Simulation summary

crystal, symmetry, case, functional, lowest q = 0 optical phonon frequency ν_opt (minus sign if imaginary) [cm^-1]
AgBiO₂, R3̄m, -, DFT (PBE), -78.79
HfO₄V, P2₁2₁2, -, PET-OMat-S (machine-learned potential), -419.2
Mo₂N₄TaW, P3m1, -, PET-MAD-S 1.6 (machine-learned potential), 46.90
Co₅FePd₂, P3m1, -, MACE-MPA-0 (machine-learned potential), 41.34
rocksalt FRb, -, "biaxially strained by -3% in the (110) plane, cell otherwise fixed", RPBE+D3, 146.9
MgHgZnTe3, P3m1, "-4.5% biaxial strain in the (0001) plane, other dimensions held", DFT (PBE), 16.94
WC-type CTa, P6̄m2, -, DFT (PBEsol), 504.4
AlTaO4, Cmmm, at 6 GPa, DFT (PBEsol), 118.9
CsKHCl, P4mm, -, optB88-vdW, 33.41
AlB2-type B₂Hf, P6/mmm, uniaxial [0001] strain of +0.8%, DFT (r2SCAN), 442.3
ordered Zr₁.₅Ti₁.₅Hg, R32, -, PET-OMat-S (machine-learned potential), 82.77
LuFe4P12, Im-3, -, PET-OMat-S (machine-learned potential), 42.21
RbSnBr3, Pm-3m, +1% biaxial strain in the (111) plane, DFT (r2SCAN), -41.45
BP, P6̄m2, -, r2SCAN+rVV10, 41.35
HfSeTe, P2/m, "uniaxially strained by +2.4% along [100], zero transverse strain", PBE+D3(BJ), -49.22
Al₂CS, R3m, uniaxial [112̄0] strain of +2%, optB86b-vdW, 143.0